orthorhombic In2ScLu3F14 (space group Imm2, orthorhombic) / r²SCAN / average distance from Lu to its 7 nearest neighbors 2.184 Å